First-principles data

## Cr2MoO6 (Pbcn)
r2SCAN+U results
remark: the magnetic order is undecided
net magnetic moment: 0.00 μB/atom